Computed values

At the r2SCAN level, YMgPt4Al2 in No. 166 shows a shortest Mg–Pt distance of 2.54 Å, a shortest Pt–Al distance of 2.56 Å and a shortest Y–Pt distance of 3.01 Å. At the HSE06 level, Tl2CuAuSe4 in No. 82 shows a calculated band-gap energy (incl. SOC) of 0.00 eV.